{"formula": "BiSbTe", "sg": "#62", "case": "neutral Te vacancy (V_Te), Te-rich conditions", "xc": "r2SCAN+rVV10", "energy of formation [eV]": 1.5}
{"formula": "CsLu2CuTeSe3", "sg": "#156", "case": "neutral Te vacancy (V_Te), Te-rich conditions", "xc": "r2SCAN+rVV10", "energy of formation [eV]": 2.6}
{"formula": "lithium barium osmium oxide LiBa2OsO6", "sg": "#225", "case": "neutral O vacancy (V_O), O-rich conditions", "xc": "r2SCAN", "energy of formation [eV]": 2.5}
{"formula": "K5Ba3Bi4Hf4O24", "sg": "#111", "case": "neutral O vacancy (V_O), O-rich conditions", "xc": "r2SCAN", "energy of formation [eV]": 0.1}
{"formula": "nickel aluminate (NiAl2O4)", "sg": "#1", "case": "neutral O vacancy (V_O), O-rich conditions", "xc": "r2SCAN+U", "energy of formation [eV]": 5.1}
{"formula": "Al2AsS", "sg": "#164", "case": "neutral S vacancy (V_S), S-rich conditions", "xc": "HSE06", "energy of formation [eV]": 4.5}
{"formula": "sodium thallium silver sulfide NaTl5Ag4S10", "sg": "#82", "case": "neutral Ag vacancy (V_Ag), Ag-rich conditions", "xc": "r2SCAN+rVV10", "energy of formation [eV]": 1.2}
{"formula": "Pb2RuIrO7", "sg": "Imma", "case": "neutral O vacancy, O-rich", "xc": "r2SCAN", "energy of formation [eV]": -0.5}